First-principles data

RuCo2Ga in Fm-3m | RPA@PBEsol (remark: doubtful: it includes the strain energy of another functional's geometry) | formation energy: -0.02 eV/atom
AuCaF₅ in P1̄ | SevenNet-0 (machine-learned potential) | formation energy: -2.25 eV/atom
TiTaNbMo3 in Cmm2 | DFT-r2SCAN | formation energy: -0.08 eV/atom
LiYSTe in R3̄m | r2SCAN+D3(BJ) | formation energy: -1.85 eV/atom
In₄P₂AsSb in I4̄ | DFT-PBEsol | formation energy: -0.15 eV/atom
Al₂AgCuC₂O₂Cl₈ in P1 | MACE-MPA-0+D3(BJ) (machine-learned potential) | formation energy: -1.17 eV/atom
GaHg₂CuTe₃S in P1 | DFT (LDA) | formation energy: -0.26 eV/atom
Mg2ZnAl in P63/mmc | r2SCAN+SOC (remark: doubtful: it includes the strain energy of another functional's geometry) | formation energy: 0.04 eV/atom